* RuSO4 (Cmcm): hybrid DFT (HSE06) theoretical bandgap 2.80 eV
* Ba2Nb7O8Se2 (I4/mmm): DFT (r2SCAN) atomic volume 15.8 Å³/atom
* Cd4Te3Se (Pmn21): DFT (r2SCAN) net magnetic moment μ 0.00 μB/atom
* RbIr4GaAl2Si (P4/nmm): DFT (r2SCAN) volumetric mass density 9.54 g/cc, formation energy ΔE_cp relative to the most competing phases 67 meV/atom, cohesive energy 5.55 eV/atom, electronic density of states at the Fermi level N(E_F) 0.29 per eV per atom